{"compound": "Pd₃Au₂In₈", "space_group": "Cmmm, orthorhombic", "method": "r2SCAN", "C_abs/V of a small sphere in water (400–700 nm) [μm²/μm³]": 15, "C_abs/V of a small sphere in water (700–1350 nm) [μm²/μm³]": 4.1}
{"compound": "Y₃Al₂Ge₄", "space_group": "P1̄, triclinic", "method": "r2SCAN", "C_abs/V of a small sphere in water (400–700 nm) [μm²/μm³]": 12, "C_abs/V of a small sphere in water (700–1350 nm) [μm²/μm³]": 4.3}
{"compound": "SrYAl4", "space_group": "F-43m", "method": "r2SCAN", "C_abs/V of a small sphere in water (400–700 nm) [μm²/μm³]": 14, "C_abs/V of a small sphere in water (700–1350 nm) [μm²/μm³]": 5.9}
{"compound": "Ti₁₀GeSb₆", "space_group": "P3̄1m, trigonal", "method": "r2SCAN", "C_abs/V of a small sphere in water (400–700 nm) [μm²/μm³]": 17, "C_abs/V of a small sphere in water (700–1350 nm) [μm²/μm³]": 5.5}
{"compound": "Hf₃P₂", "space_group": "Pnma, orthorhombic", "method": "r2SCAN", "C_abs/V of a small sphere in water (400–700 nm) [μm²/μm³]": 15, "C_abs/V of a small sphere in water (700–1350 nm) [μm²/μm³]": 5.1}
{"compound": "Ag4AuZn4", "space_group": "I4/mmm", "method": "r2SCAN", "C_abs/V of a small sphere in water (400–700 nm) [μm²/μm³]": 17, "C_abs/V of a small sphere in water (700–1350 nm) [μm²/μm³]": 1.5}
{"compound": "MgPtAl4", "space_group": "Cmcm", "method": "r2SCAN", "C_abs/V of a small sphere in water (400–700 nm) [μm²/μm³]": 11, "C_abs/V of a small sphere in water (700–1350 nm) [μm²/μm³]": 3.7}
{"compound": "NbFe₄Ag", "space_group": "F4̄3m, cubic", "method": "r2SCAN", "C_abs/V of a small sphere in water (400–700 nm) [μm²/μm³]": 13, "C_abs/V of a small sphere in water (700–1350 nm) [μm²/μm³]": 4.1}